Within DFT-r2SCAN, a (10-11)-oriented surface of YGe₂Si₆O (R-3m, rhombohedral) (remark: perhaps lowered by a distortion) is found to have a surface energy γ of 1.58 J/m².

Within r2SCAN+rVV10, a (100)-oriented surface of Rb₂CdGeTe₄ (I-42m, tetragonal) is found to have a surface energy γ of 0.31 J/m².

A (001)-oriented surface of titanium tin oxide Ti₆Sn₇O₂₆ (P2₁/c, monoclinic) was studied in DFT-r2SCAN, where its surface energy γ equals 1.46 J/m².

A (310)-oriented surface of lithium tantalum telluride Li₃TaTe₄ (P-43m, cubic) was studied in r2SCAN+rVV10 (remark: may be polar), where its surface energy γ equals 0.35 J/m².

A (10-15)-oriented surface of lutetium zirconium titanium nitride Lu₅Zr₂TiN₈ (P-3m1, trigonal) was studied in DFT-r2SCAN, where its surface energy γ equals 1.46 J/m².

A (10-2)-oriented surface of strontium lanthanum aluminum oxide Sr₂LaAlO₅ (P2₁/c, monoclinic) was studied in DFT-r2SCAN, where its surface energy γ equals 1.06 J/m².

Within DFT-r2SCAN, a (001)-oriented surface of mercury palladium platinum sulfide HgPdPt₂S₄ (P4₂/mmc, tetragonal) is found to have a surface energy γ of 0.38 J/m².

Within DFT-r2SCAN, the (211) surface of fluorite-type PtAl2 (Fm-3m) is found to have a surface energy γ of 1.63 J/m².

Within DFT-r2SCAN, the (0001) surface of LaGa2AlN4 (P3121) (another cut) (remark: may be polar) is found to have a surface energy γ of 2.60 J/m².

Within DFT-r2SCAN, a (10-11)-oriented surface of hafnium tantalum oxide HfTa₃O₆ (R-3, rhombohedral) is found to have a surface energy γ of 1.09 J/m².

The (110) surface of Ir4Si3As (Cmc21) was studied in DFT-r2SCAN, where its surface energy γ equals 1.38 J/m².

Within DFT-r2SCAN, a (100)-oriented surface of Fe₈Co₃Ga intermetallic (P4/mmm, tetragonal) is found to have a surface energy γ of 2.37 J/m².

Within DFT-r2SCAN, a (201)-oriented surface of TaNbFeOsSb₂ (Pmm2, orthorhombic) (non-spin-polarized) (remark: may be polar) is found to have a surface energy γ of 2.19 J/m².

Within DFT-PBEsol, a (210)-oriented surface of ruthenium beryllium silicide RuBe₂Si (P4/mmm, tetragonal) is found to have a surface energy γ of 2.10 J/m².

A (01-12)-oriented surface of calcium tin nitride Ca₉Sn₃N₂ (P-3m1, trigonal) was studied in DFT-r2SCAN, where its surface energy γ equals 0.85 J/m².

A (111)-oriented surface of indium bromide In₃Br₄ (Pm-3m, cubic) was studied in r2SCAN+rVV10 (remark: perhaps lowered by a distortion), where its surface energy γ equals 0.13 J/m².